First-principles data

cubic NbVMo2 [Fm-3m]; r²SCAN; a: 6.282 Å; volumetric mass density: 8.994 g cm⁻³; mean NN distance: 2.720 Å
hexagonal La2Ni3Ge [P-6m2], biaxial ε∥ = +0.5%, (0001) plane; PBEsol; D(E) averaged from about 0.2 eV below to about 0.2 eV above EF: 0.676 states/eV per atom; elastic strain energy: 0.544 meV atom⁻¹; average in-plane stress (σxx + σyy)/2 (tensile > 0): 0.859 GPa